compound & symmetry & experiment & functional & result \\
\hline
Ca₂VO₃ & Immm, #71 & - & HSE06 & cell volume per atom 12.3 A^3/atom \\
Zn₄RhNi & I4/mmm, #139 & - & HSE12s & computed energy band gap 0.00 eV \\
KTlH₂Br₄ & I422, #97 & - & PBEsol & computed energy band gap 3.45 eV \\
oP10-chromium tetraboride & - & - & SCAN+rVV10 & DOS within ~0.4 eV of E_F 0.106 states/eV per atom \\
palladium (Pd) & R-3m, #166 & Pd (Fm-3m): plasma energy 6.5 eV (crystalline, Drude fit), plasma energy 6.5 eV (crystalline, Drude range up to 0.16 eV, damping 0.16 eV, optical) & r²SCAN+rVV10 & DOS within ~0.2 eV of E_F 2.153 states/eV per atom; Fermi velocity averaged over the Fermi surface 2.412 10⁵ m/s; directionally averaged bare plasma frequency 6.171 eV; Drude ħω_p (ab-plane component) 6.715 eV; Drude plasma energy ħω_p along the c axis 4.905 eV; direction-averaged ρλ 4.754 10⁻¹⁶ Ω m² \\
La₂YO₃ & P-3m1, #164 & - & TM & cell volume per atom 15.8 A^3/atom \\
TlRbBi₂S₄ & C2, #5 & - & AM05 & cell volume per atom 30.9 A^3/atom \\
In₂Ga₅N₇ & I-4m2, #119 & - & PBEsol & cell volume per atom 12.5 A^3/atom \\